Computed values

## polar orthorhombic (Pca21) ZrO2 with Sc on 6.25% of the cation sites and compensating vacancies on 1.56% of the O sites, (001) film at -2% biaxial strain, one quasi-random Zr30Sc2O63 cell, single domain, axis 1 the long one and 3 along the polarization as counted from fluorite
GGA-PBEsol results
remark: not checked against measurements
stiffness tensor element c44: 77 GPa
stiffness tensor element c55: 87 GPa
stiffness tensor element c66: 125 GPa

## polar orthorhombic (Pca21) Hf0.5Zr0.5O2 with Sn on 6.25% of the cation sites, (001) film at +2% biaxial strain, one quasi-random Hf15Zr15Sn2O64 cell, single domain, axis 1 the long one and 3 along the polarization as counted from fluorite
GGA-PBEsol results
remark: not checked against measurements
stiffness tensor element c44: 80 GPa
stiffness tensor element c55: 60 GPa
stiffness tensor element c66: 98 GPa

## ZrO₂:Ti (Pca2₁, Ti on 12.5% of cation sites), (111)-oriented film, ε = +2% (biaxial), one Zr₂₈Ti₄O₆₄ special quasirandom structure, monodomain, x1 along the long cell axis, x3 along P referenced to fluorite
DFT-LDA results
remark: not checked against measurements
stiffness tensor element c44: 72 GPa
stiffness tensor element c55: 46 GPa
stiffness tensor element c66: 98 GPa

## Hf₀.₅Zr₀.₅O₂:(Y,H) in the polar Pca2₁ phase, 3.12% cation-site Y and 1.56% anion-site H, mechanically free, single Zr₁₆Hf₁₅YO₆₃H SQS, monodomain, long axis as 1, polarization as 3, sign of P taken from the fluorite reference
DFT-LDA results
remark: not checked against measurements
stiffness tensor element c44: 89 GPa
stiffness tensor element c55: 94 GPa
stiffness tensor element c66: 132 GPa

## polar orthorhombic (Pca21) HfO2 with Gd on 12.5% of the cation sites and compensating vacancies on 3.12% of the O sites, (001) film at +2% biaxial strain, one quasi-random Hf28Gd4O62 cell, single domain, axis 1 the long one and 3 along the polarization as counted from fluorite
DFT-LDA results
remark: not checked against measurements
stiffness tensor element c44: 77 GPa
stiffness tensor element c55: 63 GPa
stiffness tensor element c66: 96 GPa

## gadolinium-doped ZrO₂ in the polar Pca2_1 phase, Gd on 6.25% of cation sites with compensating V_O on 1.56% of O sites, (001)-oriented film, ε = +2% (biaxial), one Zr₃₀Gd₂O₆₃ special quasirandom structure, monodomain, x1 along the long cell axis, x3 along P referenced to fluorite
DFT-LDA results
remark: not checked against measurements
stiffness tensor element c44: 74 GPa
stiffness tensor element c55: 70 GPa
stiffness tensor element c66: 98 GPa

## barium-doped ZrO₂ in the polar Pca2_1 phase, Ba on 6.25% of cation sites with compensating V_O on 3.12% of O sites, (111)-oriented film, ε = 0% (biaxial), one Zr₃₀Ba₂O₆₂ special quasirandom structure, monodomain, x1 along the long cell axis, x3 along P referenced to fluorite
r²SCAN results
remark: not checked against measurements
stiffness tensor element c44: 80 GPa
stiffness tensor element c55: 68 GPa
stiffness tensor element c66: 91 GPa

## aluminum-doped HfO₂ in the polar Pca2_1 phase, Al on 6.25% of cation sites with compensating V_O on 1.56% of O sites, (001)-oriented film, ε = -1% (biaxial), one Hf₃₀Al₂O₆₃ special quasirandom structure, monodomain, x1 along the long cell axis, x3 along P referenced to fluorite
r2SCAN+rVV10 results
remark: not checked against measurements
stiffness tensor element c44: 76 GPa
stiffness tensor element c55: 74 GPa
stiffness tensor element c66: 118 GPa

## gallium-doped ZrO₂ in the polar Pca2_1 phase, Ga on 6.25% of cation sites with compensating V_O on 1.56% of O sites, (001)-oriented film, ε = -2% (biaxial), one Zr₃₀Ga₂O₆₃ special quasirandom structure, monodomain, x1 along the long cell axis, x3 along P referenced to fluorite
r²SCAN results
remark: not checked against measurements
stiffness tensor element c44: 72 GPa
stiffness tensor element c55: 69 GPa
stiffness tensor element c66: 115 GPa

## polar orthorhombic (space group No. 29, Pca2_1) ZrO₂ containing Nb on 12.5% of cation sites and compensating cation-site vacancies on 3.12% of cation sites, mechanically free, single Zr₂₇Nb₄O₆₄ SQS, monodomain, long axis as 1, polarization as 3, sign of P taken from the fluorite reference
GGA-PBEsol results
remark: not checked against measurements
stiffness tensor element c44: 67 GPa
stiffness tensor element c55: 75 GPa
stiffness tensor element c66: 110 GPa

## magnesium-doped Hf₀.₅Zr₀.₅O₂ in the polar Pca2_1 phase, Mg on 3.12% of cation sites with compensating V_O on 1.56% of O sites, (001)-oriented film, ε = -1% (biaxial), one Zr₁₆Hf₁₅MgO₆₃ special quasirandom structure, monodomain, x1 along the long cell axis, x3 along P referenced to fluorite
DFT-LDA results
remark: not checked against measurements
stiffness tensor element c44: 85 GPa
stiffness tensor element c55: 93 GPa
stiffness tensor element c66: 132 GPa

## o-ZrO₂ (Pca2₁, polar), (101) film, -1% biaxial strain, single domain, axis 1 = long axis, axis 3 ∥ P (fluorite reference)
GGA-PBEsol results
remark: not checked against measurements
stiffness tensor element c44: 85 GPa
stiffness tensor element c55: 90 GPa
stiffness tensor element c66: 128 GPa

## polar orthorhombic (Pca21) HfO2 with Er on 6.25% of the cation sites and compensating vacancies on 1.56% of the O sites, (001) film at 0% biaxial strain, one quasi-random Hf30Er2O63 cell, single domain, axis 1 the long one and 3 along the polarization as counted from fluorite
r²SCAN results
remark: not checked against measurements
stiffness tensor element c44: 90 GPa
stiffness tensor element c55: 82 GPa
stiffness tensor element c66: 121 GPa

## ZrO₂ (polar orthorhombic, Pca2_1) co-doped with La on 6.25% and Gd on 6.25% of cation sites, with charge-compensating vacancies on 3.12% of the O sublattice, mechanically free, single Zr₂₈La₂Gd₂O₆₂ SQS, monodomain, long axis as 1, polarization as 3, sign of P taken from the fluorite reference
HSE results
remark: not checked against measurements; the polar phase is strongly distorted
stiffness tensor element c44: 62 GPa
stiffness tensor element c55: 54 GPa
stiffness tensor element c66: 75 GPa

## polar orthorhombic (Pca21) ZrO2 with Ta on 6.25% of the cation sites and N on 3.12% of the anion sites, stress-free, one quasi-random Zr30Ta2O62N2 cell, single domain, axis 1 the long one and 3 along the polarization as counted from fluorite
r²SCAN results
remark: not checked against measurements
stiffness tensor element c44: 86 GPa
stiffness tensor element c55: 82 GPa
stiffness tensor element c66: 119 GPa

## barium-doped Hf₀.₅Zr₀.₅O₂ in the polar Pca2_1 phase, Ba on 3.12% of cation sites with compensating V_O on 1.56% of O sites, (111)-oriented film, ε = +3% (biaxial), one Zr₁₆Hf₁₅BaO₆₃ special quasirandom structure, monodomain, x1 along the long cell axis, x3 along P referenced to fluorite
r²SCAN results
remark: not checked against measurements
stiffness tensor element c44: 71 GPa
stiffness tensor element c55: 17 GPa
stiffness tensor element c66: 76 GPa